{"formula": "gallium and vanadium co-doped HfO2, antipolar orthorhombic phase (Pbca), at 9.38% and 9.38% of cation sites, respectively", "case": "σ = 0, single SQS configuration, Hf26Ga3V3O64", "xc": "HSE06 on r2SCAN+rVV10 geometries", "remark": "not checked against measurements", "energy relative to the polar Pca21 phase [meV per formula unit]": 54.1}
{"formula": "tetragonal HfO2 (P42/nmc) with cation sites 6.25% occupied by La and O sites 1.56% vacant for compensation and 1.56% vacant uncompensated", "case": "σ = 0, single SQS configuration, Hf30La2O62", "xc": "DFT-LDA", "remark": "the same calculation in r2SCAN+rVV10 missed its lab check; the tetragonal cell is distorted, and is tetragonal only on average", "energy relative to the polar Pca21 phase [meV per formula unit]": 22.5}
{"formula": "scandium and tungsten co-doped HfO2, antipolar orthorhombic phase (Pbca), at 12.5% and 6.25% of cation sites, respectively", "case": "σ = 0, single SQS configuration, Hf26Sc4W2O64", "xc": "DFT-LDA", "remark": "not checked against measurements", "energy relative to the polar Pca21 phase [meV per formula unit]": -13.9}
{"formula": "antipolar orthorhombic (Pbca) HfO2 with Pr on 12.5% of the cation sites and compensating vacancies on 3.12% of the O sites", "case": "stress-free, one quasi-random Hf28Pr4O62 cell", "xc": "DFT-LDA", "remark": "not checked against measurements; the polar phase is strongly distorted", "energy relative to the polar Pca21 phase [meV per formula unit]": -0.5}
{"formula": "scandium and molybdenum co-doped HfO2, antipolar orthorhombic phase (Pbca), at 6.25% and 3.12% of cation sites, respectively", "case": "σ = 0, single SQS configuration, Hf29Sc2MoO64", "xc": "GGA-PBEsol", "remark": "not checked against measurements", "energy relative to the polar Pca21 phase [meV per formula unit]": -13.7}
{"formula": "tetragonal polymorph of ZrO2 (P42/nmc) with 6.25% of its cation sites taken by Ba and 12.5% by Nb", "case": "σ = 0, single SQS configuration, Zr26Nb4Ba2O64", "xc": "GGA-PBEsol", "remark": "the same calculation in r2SCAN+rVV10 missed its lab check; the tetragonal cell is distorted, and is tetragonal only on average", "energy relative to the polar Pca21 phase [meV per formula unit]": -4.4}
{"formula": "Pbca-phase ZrO2:La (La on 6.25% of cation sites) with compensating vacancies on 1.56% and further uncompensated vacancies on 3.12% of O sites", "case": "σ = 0, single SQS configuration, Zr30La2O61", "xc": "r2SCAN+rVV10", "remark": "not checked against measurements", "energy relative to the polar Pca21 phase [meV per formula unit]": -10.7}
{"formula": "tetragonal Hf0.5Zr0.5O2 (P42/nmc) with cation sites 3.12% occupied by Sr and O sites 1.56% vacant for compensation and 1.56% vacant uncompensated", "case": "σ = 0, single SQS configuration, Zr16Hf15SrO62", "xc": "DFT-LDA", "remark": "the same calculation in r2SCAN+rVV10 missed its lab check; the tetragonal cell is distorted, and is tetragonal only on average", "energy relative to the polar Pca21 phase [meV per formula unit]": 11.0}
{"formula": "Ba-substituted m-phase Hf0.25Zr0.75O2 (P21/c) with a Ba cation fraction of 3.12% and a compensating O-vacancy fraction of 1.56%", "case": "σ = 0, single SQS configuration, Zr24Hf7BaO63", "xc": "DFT-LDA", "remark": "not checked against measurements", "energy relative to the polar Pca21 phase [meV per formula unit]": -25.8}
{"formula": "tetragonal (P42/nmc) Hf0.5Zr0.5O2 with Sr on 6.25% of the cation sites and Nb on 12.5% of the cation sites", "case": "stress-free, one quasi-random Hf13Zr13Nb4Sr2O64 cell", "xc": "HSE06 on r2SCAN+rVV10 geometries", "remark": "the same calculation in r2SCAN+rVV10 missed its lab check; the tetragonal cell is distorted, and is tetragonal only on average", "energy relative to the polar Pca21 phase [meV per formula unit]": 0.2}
{"formula": "tetragonal HfO2 (P42/nmc) with cation sites 3.12% occupied by Mg and O sites 1.56% vacant for compensation and 1.56% vacant uncompensated", "case": "σ = 0, single SQS configuration, Hf31MgO62", "xc": "r²SCAN", "remark": "the same calculation in r2SCAN+rVV10 missed its lab check; the tetragonal cell is distorted, and is tetragonal only on average", "energy relative to the polar Pca21 phase [meV per formula unit]": 52.9}
{"formula": "Ga-P co-doped m-Hf0.5Zr0.5O2 (P21/c), 3.12 cat% Ga and 3.12 cat% P", "case": "σ = 0, single SQS configuration, Hf15Zr15GaPO64", "xc": "DFT-LDA", "remark": "not checked against measurements", "energy relative to the polar Pca21 phase [meV per formula unit]": -47.0}